| crystal | symmetry | system | method | isotropic ¹⁷O hyperfine coupling a [MHz] | axial ¹⁷O hyperfine coupling b (A∥ = a + 2b) [MHz] | quadrupole coupling eQVzz/h of ¹⁷O [MHz] | net spin on the atom (in its Voronoi cell) [electrons] |
|---|---|---|---|---|---|---|---|
| alpha-alumina | No. 167 | Mo replacing Al (Mo_Al), charge +2, spin 1/2, about C1 symmetry, nucleus: O with 3 Al at 1.89 to 2.06 Å and 1 Mo at 1.90 Å, 1.9 Å from the atom with the most spin | DD-PBE0 on HSE06 geometries | -2.35 | -10.5 | -2.02 | 0.058 |